Computed values

| Crystal | Space group | Method | Formation enthalpy [eV/atom] |
|---|---|---|---|
| Ba2SrSnO | P4/mmm | LAK | -1.6 |
| In4AlPAs4 | Imm2 | AM05 | -0.2 |
| Ga5AlP3N3 | P3m1 | r2SCAN+D3(BJ) | -0.4 |
| CaPbTe₂ | #166 | PBEsol | -1.0 |
| Pb₄GeS₃Se₂ | #107 | LDA | -0.5 |
| Hf₂ZnGa₅ | #65 | HSE06 | -0.3 |
| BaIrO2 | Cmcm | r2SCAN | -1.8 |
| HfAl2 | P6/mmm | TM | -0.4 |